Computed values

1. Rb2Tl2Se3 in C2/m: r²SCAN+rVV10 formation energy -0.79 eV/atom
2. tetragonal Pt5AlSb in P4/mmm, #123: DFT (r2SCAN) reflection dip wavelength λ_dip 610 nm, reflectance at the local minimum of the reflection spectrum 65 %